one W adatom on free-standing graphene with an alternating N,O rim-substituted divacancy (4 substituted sites) was studied in RPBE on r²SCAN+rVV10 geometries (remark: not checked against measurements; assumes that the spin changes freely; leaving the opening costs more; a lower state that displaces an atom of the sheet isn't counted), where its barrier to pass through the sheet from its deepest site equals 2.81 eV.
Within HSE06+rVV10 on r²SCAN+rVV10 geometries, Ag on free-standing divacancy graphene (remark: not checked against measurements; leaving the opening costs more) is found to have a barrier to pass through the sheet from its deepest site of 2.21 eV.
Within rev-vdW-DF2 on r²SCAN+rVV10 geometries, one copper atom on an unsupported, defect-free monolayer of InSe (remark: not checked against measurements; may not be converged) is found to have a barrier to pass through the sheet from its deepest site of 0.69 eV.
Within rev-vdW-DF2 on r²SCAN+rVV10 geometries, Co on free-standing divacancy graphene (remark: not checked against measurements; leaving the opening costs more; this method shows no barrier at that structure) is found to have a barrier to pass through the sheet from its deepest site of -0.44 eV.
Within r²SCAN+rVV10, W adatom on a free-standing 1T-SnS2 monolayer containing a single top-layer S vacancy (remark: not checked against measurements; may not be converged) is found to have a barrier to pass through the sheet from its deepest site of 3.52 eV.
an Sc adatom on suspended graphene with a V_4 vacancy (a C atom plus its three nearest neighbours) was studied in rev-vdW-DF2 on r²SCAN+rVV10 geometries (remark: not checked against measurements; leaving the opening costs more), where its barrier to pass through the sheet from its deepest site equals 0.98 eV.
Within rev-vdW-DF2 on r²SCAN+rVV10 geometries, isolated Co atom on a suspended pristine 1H-MoTe2 monolayer (remark: not checked against measurements) is found to have a barrier to pass through the sheet from its deepest site of 2.24 eV.
Within HSE06+rVV10 on r²SCAN+rVV10 geometries, one Ga atom on free-standing monolayer 1H-WS2 with a vacancy of one W and three of its S neighbours (cut from the upper face) (remark: not checked against measurements; leaving the opening costs more) is found to have a barrier to pass through the sheet from its deepest site of 0.84 eV.
Within HSE06+rVV10 on r²SCAN+rVV10 geometries, one Ru atom on free-standing monolayer 1H-WSe2 with one W vacancy (remark: not checked against measurements; the saddle is unconfirmed; leaving the opening costs more) is found to have a barrier to pass through the sheet from its deepest site of 6.20 eV.
single hafnium adatom on suspended monolayer TiS2 (1T polytype) without defects was studied in RPBE on r²SCAN+rVV10 geometries (remark: not checked against measurements; a lower state that displaces an atom of the sheet isn't counted), where its barrier to pass through the sheet from its deepest site equals 1.48 eV.
isolated V atom on a suspended pristine 1H-MoTe2 monolayer was studied in r²SCAN+rVV10 (remark: not checked against measurements; assumes that the spin changes freely), where its barrier to pass through the sheet from its deepest site equals 3.19 eV.
one Co atom on free-standing pristine monolayer 1H-WSe2, at 4% biaxial tension was studied in r²SCAN+rVV10 (remark: not checked against measurements), where its barrier to pass through the sheet from its deepest site equals 1.11 eV.
Within r²SCAN+rVV10, one Mo atom on free-standing monolayer 1T-PtS2 with one S vacancy in the upper face (remark: not checked against measurements; assumes that the spin changes freely; leaving the opening costs more; a lower state that displaces an atom of the sheet isn't counted) is found to have a barrier to pass through the sheet from its deepest site of 2.07 eV.
isolated W atom on a suspended pristine 1H-MoSe2 monolayer was studied in rev-vdW-DF2 on r²SCAN+rVV10 geometries (remark: not checked against measurements; the top is a crossing of two electronic states; assumes that the spin changes freely; a lower state that displaces an atom of the sheet isn't counted), where its barrier to pass through the sheet from its deepest site equals 1.82 eV.
single Ir atom on freestanding InSe monolayer with one Se vacancy in the top Se layer was studied in RPBE on r²SCAN+rVV10 geometries (remark: not checked against measurements), where its barrier to pass through the sheet from its deepest site equals 3.26 eV.
single Hf adatom on a free-standing pristine hexagonal SiO2 bilayer was studied in RPBE on r²SCAN+rVV10 geometries (remark: not checked against measurements; assumes that the spin changes freely; a lower state that displaces an atom of the sheet isn't counted), where its barrier to pass through the sheet from its deepest site equals 1.99 eV.